PW91 run on CsKY2Cd2N4 (space group I-42m) finished: highest zone-centre vibration of the computed cell = 516.3 cm⁻¹, energy of mixing from CsYCdN2 and KYCdN2 in the P-4m2 structure = 4.423 meV/atom
MACE-MPA-0+D3(BJ) (machine-learned potential) run on HfSn3O8 (space group I-42m) finished: highest zone-centre vibration of the computed cell = 718.1 cm⁻¹
MACE-MPA-0 (machine-learned potential) run on Sb2NbAsO10 (space group Amm2) finished: highest zone-centre vibration of the computed cell = 885.2 cm⁻¹
PET-MAD-S 1.6 (machine-learned potential) run on ZrHf2TaNbN5 (space group Imm2) finished: highest zone-centre vibration of the computed cell = 538.4 cm⁻¹
TPSS run on KIn2Ga (space group F-43m) finished: highest zone-centre vibration of the computed cell = 168.8 cm⁻¹
PBEsol run on Zn2CdHg3S3Te3 (space group Cm) finished: highest zone-centre vibration of the computed cell = 294.9 cm⁻¹, energy of mixing from CdHgSTe and ZnHgSTe in the R3m structure = -0.633 meV/atom
PBE run on ordered ZnTe0.25S0.75 (space group P-43m) finished: highest zone-centre vibration of the computed cell = 275.0 cm⁻¹, energy of mixing from ZnTe and ZnS in the F-43m structure = 51.22 meV/atom
SevenNet-l3i5 (machine-learned potential) run on In2Ga2AsSc3N8 (space group Pm) (remark: doubtful: it relaxed to a cell whose proportions differ from the given one's by over 8%) finished: highest zone-centre vibration of the computed cell = 582.3 cm⁻¹, energy of mixing from In2Ga3Sc3N8 and In2As3Sc3N8 in the Pm structure = 23.85 meV/atom
SevenNet-l3i5 (machine-learned potential) run on ordered Hf0.25Ti0.75S2 (space group Cmmm) finished: highest zone-centre vibration of the computed cell = 396.8 cm⁻¹
PBEsol run on ordered Sc0.5Al0.5N (space group Pmn21) finished: highest zone-centre vibration of the computed cell = 689.4 cm⁻¹
LDA run on B1 MgSe (remark: doubtful) finished: highest zone-centre vibration of the computed cell = 221.8 cm⁻¹
PBE run on Ca3Ag3As2P (space group P-62m) finished: highest zone-centre vibration of the computed cell = 231.1 cm⁻¹
SevenNet-l3i5 (machine-learned potential) run on YInAl2O6 (space group R32) finished: highest zone-centre vibration of the computed cell = 729.0 cm⁻¹
PBE+D3(BJ) run on In2Ga2TeS3 (space group R3m) finished: highest zone-centre vibration of the computed cell = 294.5 cm⁻¹
SevenNet-l3i5 (machine-learned potential) run on Sc3AlIn2N6 (space group Pmm2) finished: highest zone-centre vibration of the computed cell = 650.3 cm⁻¹
MACE-MPA-0 (machine-learned potential) run on Ta2Ga3Ag3 (space group P-4m2) finished: highest zone-centre vibration of the computed cell = 173.4 cm⁻¹